unsupported (100) nanosheet comprising 6 cationic layers of orthorhombic Pca21-HfO₂, polar axis c, 1×2 cell, bare, doped with 1 La for Hf and 1 interstitial H per 51 Å² cell, dopants in the second cation layer
functional: r²SCAN on r²SCAN+rVV10 geometries
remark: not checked against measurements; includes a lasting rearrangement of the host; includes a move of the H to the surface
solution energy (taking up hexagonal La2O3 and H2O and giving off monoclinic HfO2): 0.335 eV per La
change on doping in the vacuum-level step (face near the dopants minus far face): -0.86 eV